Simulation summary

HSE06+D3 predicts that Sb4S3Se2Te (space group P3m1) (under uniaxial strain of -0.75% in the [1-100] direction) has a calculated minimum vertical band gap of 0.774 eV, an E_strain of 0.320 meV per atom and a uniaxial normal stress (compression negative) of -0.527 GPa.

PBEsol predicts that Cu3AgAl4O8 (space group R-3m) has a ΔE_f of -2.1 eV atom⁻¹.